{"compound": "zinc-blende gallium nitride", "method": "AM05", "computed band gap [eV]": 1.83, "experiment": "band gap 3.3 eV (zincblende, low temperature)"}
{"compound": "ordered Pd2Si0.5Ge0.5", "space_group": "P-6m2, #187", "method": "DFT-PBEsol", "density [g/cm³]": 10.24, "mean distance to the nearest neighbour [Å]": 2.535, "lattice constant a [Å]": 4.209, "lattice constant c [Å]": 5.564, "mean distance from the Pd site to its first shell of neighbours [Å]": 2.753}
{"compound": "Ti8CN3", "space_group": "C222, #21", "system": "+3.6% biaxial strain parallel to (001), zero out-of-plane strain", "method": "DFT-PBEsol", "density of states within about 0.4 eV of the Fermi level [states/eV per atom]": 0.541, "energy relative to the unstrained cell [meV/atom]": 37.51, "mean in-plane stress, positive in tension [GPa]": 12.54}
{"compound": "Zn3V2O8", "space_group": "Cmce", "system": "+2.4% biaxial strain in the (100) plane, other dimensions held", "method": "SevenNet-0+D3(BJ) (machine-learned potential)", "energy relative to the unstrained cell [meV/atom]": 11.29, "mean in-plane stress, positive in tension [GPa]": 6.345}